DFT results

HSE06 on r2SCAN geometries gives an In atom (neighbours O at 2.07, 2.10, 2.11, 2.14 and 2.23 Å; nearest metal Ga at 2.93 Å; 2.28 Å from the defect) at an O vacancy (charge +1; the missing O was bonded to 3 In; nearest metals In at 2.1 Å, In at 2.2 Å, In at 2.3 Å, Zn at 2.9 Å and Ga at 3.4 Å) in InGaZnO4 (amorphous, quench rate = 3 K/ps) (remark: a learned potential made the glass; this form is never the stable one in HSE06) a net s spin on the atom (in its PAW sphere) of 0.008 electrons, a net p spin on the atom (in its PAW sphere) of 0.009 electrons and a net d spin on the atom (in its PAW sphere) of 0.004 electrons.